{"compound": "V8AlGe2", "space_group": "C2/m", "method": "r2SCAN meta-GGA", "cell parameter a [Å]": 12.48, "b-axis lattice constant [Å]": 4.250, "c lattice constant [Å]": 6.461, "density ρ [g cm⁻³]": 6.449, "average distance from each atom to its closest neighbor [Å]": 2.489, "β (conventional cell) [degrees]": 119.4}
{"compound": "ScHf2Zr3N6", "space_group": "C2/m", "system": "(010) surface, 14.4 Å film", "method": "HISS", "calculated E_gap [eV]": 0.00}
{"compound": "TiHf3Sr4O12", "space_group": "P-1", "system": "point defect F_{O} (site 5 of 6), 1 in 24", "method": "GGA-PBEsol", "cell parameter a [Å]": 5.699, "b-axis lattice constant [Å]": 5.708, "c lattice constant [Å]": 8.075, "average distance from the dopant site to its 2 nearest neighbors [Å]": 2.207, "relative change in volume per atom [%]": 0.598}
{"compound": "NbWS3Se", "space_group": "P3m1", "method": "r2SCAN+D3(BJ)", "cell parameter a [Å]": 3.281, "c lattice constant [Å]": 24.81}
{"compound": "(11-20)-oriented CuMgAs surface", "space_group": "P3m1", "system": "4.1 Å film", "method": "HSE06 hybrid DFT", "calculated min. direct gap [eV]": 1.314}
{"compound": "barium cyanamide (BaCN2)", "space_group": "R-3c", "system": "point defect Pb_{Ba}, 1 in 12", "method": "DFT-LDA", "remark": "doubtful: it includes the strain energy of another functional's geometry", "ΔE_sub [eV]": 4.19}
{"compound": "Pb3SnSe4", "system": "(110) film, about 12 Å thick ({100} on the underlying cubic axes), with Zn for the outermost Sn", "method": "HISS", "ionization potential (IP) [eV]": 4.56}
{"compound": "(10-10)-oriented Al3Au2IrHf3 surface", "space_group": "P-62m", "system": "17.3 Å film", "method": "DFT-LDA", "remark": "doubtful: it includes the strain energy of another functional's geometry", "specific surface energy [J m⁻²]": 2.30}
{"compound": "(100)-oriented NiPdFe surface", "space_group": "I4mm", "system": "3.9 Å film", "method": "HSE06 hybrid DFT", "magnetic moment per atom [μB/atom]": 1.54}
{"compound": "Pt2Fe", "space_group": "I4_1/amd", "method": "PET-OMat-S (machine-learned potential)", "cell volume per atom [A^3/atom]": 14.6}
{"compound": "triiron aluminide (Fe3Al)", "space_group": "Fm-3m", "system": "point defect Au_{Fe} (next to 8 Fe), 1 in 24", "method": "GGA-PBEsol", "DOS near EF (about ±0.4 eV) [states/eV per atom]": 0.999, "spin polarization near the Fermi level [%]": -26.59, "largest on-site spin moment [Bohr magnetons]": 2.392}
{"compound": "Sc5Y2N7", "space_group": "C2/m", "method": "r2SCAN meta-GGA", "formation enthalpy [eV atom⁻¹]": -2.07}